r2SCAN meta-GGA run on WSi2 (I4/mmm), Zr diffusion by exchange with a vacancy, W-site substitutional–vacancy pair, vacancy also on the W site finished: zirconium Bader net charge in the minimum-energy state = 1.18 e, local magnetic moment on Zr in the most stable configuration = 0 μB, defect relaxation volume in the ground state = 4.8 Å^3, closest Zr-Si contact in the lowest-energy structure = 2.64 Å, closest Zr-W contact in the lowest-energy structure = 3.22 Å
LAK on r2SCAN geometries run on a-InGaO (In:Ga = 2:1), O atom (bonded to 3 In; to 4 In without the defect; 3.01 Å from the defect) at interstitial H (charge -1; as a hydroxyl; nearest metals In at 2.5 Å, Ga at 2.7 Å, In at 2.8 Å, In at 2.8 Å and Ga at 2.9 Å) (remark: such values missed their lab check; a learned potential made the glass; it may ionize in a larger cell; metals trap two of the electrons, and in HSE06 such forms are almost never as stable as charge +1; includes a lasting rearrangement of the glass) finished: NQCC C_Q for ¹⁷O = 4.86 MHz
HSE06-D3(BJ)//r2SCAN+rVV10 run on amorphous SiO2 at a free-OH density of 1.4 nm⁻², reaction Si* + 2 GaCl3(g) → [2 Ga in Si's place, with 2 Cl adsorbed]* + SiCl4(g) at a top Si atom (originally bonded to 4 O), 1.45 nm² surface cell (remark: not checked against measurements; a state may be metastable; another Si also takes a fifth neighbour, which the equation doesn't show; one patch of a glass that a learned potential made; the site is in a strained three-membered ring; the surface is metastable, as it has a lower form) finished: ΔE_conv = -0.40 eV
ωB97M-V/C-PCM//B3LYP-D4 run on the aqueous cleavage of the Ti-O bond of Ti(OH)3-OTi(OH)3 (a cluster model of TiO2) by NH3, 3 further explicit waters, etchant at 1 mol/L, a path on which the metal first binds the new group (remark: this method missed its lab check; the change with temperature is unreliable; B3LYP-D4 and ωB97M-V disagree, so the saddle may be misplaced; the metal has fewer neighbors than in many solids, so may react far more easily than its film; the metal may hold too few waters; ωB97M-V's barriers on metals are below measured ones; forms with a further bridge, which can be much lower, were left out) finished: log10 of the per-bond transition state theory rate in s⁻¹ at 80 °C in 1 M etchant = 6.6
r2SCAN meta-GGA run on Hf at the Σ5 (001) twist grain boundary in bcc Mo, one solute atom per 0.99 nm² (remark: this method missed its lab check) finished: solute segregation energy to the lowest-energy site from a substitutional site in bulk Mo (negative if bound) = -0.47 eV
binary-encounter-Bethe (BEB) theory on G0W0 levels//ωB97X-D3(BJ) run on gaseous WO2, name: tungsten dioxide (remark: not checked against measurements; spin-contaminated) finished: total electron-impact ionization cross section at 70 eV = 8.17 Å², total electron-impact ionization cross section at 100 eV = 8.12 Å², total electron-impact ionization cross section at 200 eV = 6.73 Å², total electron-impact ionization cross section at 500 eV = 4.12 Å², total electron-impact ionization cross section at 1000 eV = 2.54 Å²
r2SCAN+rVV10 run on clean (100) surface of MgO, O atom (bonded to C; accepting an H bond from O) of intact adsorbed hexafluoroacetylacetone (enol), θ = 0.71 nm⁻² (remark: at best metastable, as a reacted form is lower; a bond of the surface opens) finished: O–C bond length = 1.27 Å, H···A contact length of the accepted hydrogen bond (D = O) = 1.39 Å, height relative to the topmost heavy atom of the surface before adsorption = 3.1 Å
HISS run on an O vacancy holding one H in amorphous Ga-Sn-Zn oxide (Ga:Sn:Zn = 1:2:4), mean over sites, Fermi level at the conduction band minimum, against ½O2 and ½H2 (remark: a learned potential made the glass; not checked against measurements) finished: formation energy at charge +1 = 3.71 eV
HSE06 hybrid DFT run on Zn adatom on free-standing monolayer 2H-WS2 (remark: such sites, shapes and spins missed their lab check) finished: total spin moment, charge state +1 = 1 μB, shortest Zn–S interatomic distance at charge +1 = 2.59 Å, vertical distance of Zn above the outermost atomic plane, charge +1 = 1.82 Å, Bader charge of the Zn atom in charge state +1 = 0.66 e, total spin moment, charge state 0 = 0.0 μB, shortest Zn–S interatomic distance at charge 0 = 4.00 Å
HSE06 hybrid DFT run on Si, In-Ga pair (In_Si–Ga_Si), overall spin moment 1 μB when the defect charge is -1, 0 μB when it is -2 (remark: the pair isn't bound at some charges; such values missed their lab check) finished: Franck–Condon energy EFC in final charge state -1, from the ground-state geometry of initial charge state -2 = 0.18 eV, electron–phonon coupling strength (Huang–Rhys factor) in charge state -1, from the geometry of charge state -2 = 8.0, effective harmonic phonon energy of the q = -1 potential energy curve in the -1/-2 configuration coordinate diagram = 22 meV, Franck–Condon energy EFC in final charge state -2, from the ground-state geometry of initial charge state -1 = 0.19 eV, electron–phonon coupling strength (Huang–Rhys factor) in charge state -2, from the geometry of charge state -1 = 7.4, effective harmonic phonon energy of the q = -2 potential energy curve in the -1/-2 configuration coordinate diagram = 25 meV
HSE06 hybrid DFT run on O vacancy with added H near the interface of SiO2 on the polar faces of 4H-SiC (model 3), 0.8 Å inside the amorphous SiO2 layer from interface 1, which it forms with the Si face ((0001)) of 4H-SiC (remark: one site in one model; its depth differs with its charge; this method missed its lab check) finished: E(+1/0) − EV in terms of the 4H-SiC valence band edge = 1.87 eV, E(0/-1) − EV in terms of the 4H-SiC valence band edge = 2.84 eV
HSE06 hybrid DFT run on bixbyite In2O3 (Ia-3), Ti-C pair (Ti_In–C_O), charge +2, spin 1/2, on the In site with 6 O at a mean 2.19 Å, about C1 symmetry, nucleus: Ti with 5 O at 1.97 to 2.07 Å and 1 C at 1.99 Å, part of the defect, 1.99 Å from the atom with the most spin (remark: transition-metal guests' couplings missed their lab check) finished: ⁴⁷Ti Fermi contact term a_iso = 3.03 MHz, dipolar hyperfine constant T for ⁴⁷Ti (A∥ = a_iso + 2T) = 1.00 MHz